Calculated properties

Q: What does HSE06 give for Rb₂O₂ (Immm)?
A: The computed E_g^dir is 3.56 eV.

Task: estimate the HSE06 result for SrZrO₃ (Pnma).
Answer: computed E_g^dir 5.34 eV